When W2SeTe3 (P3m1) is calculated with HSEsol, the calculated energy band gap is 1.1 eV.

We ran GGA-PBE on Hf3GeO8 (#25) (on the lattice of Hf3SnO8) and found that its calculated energy band gap is 1.6 eV.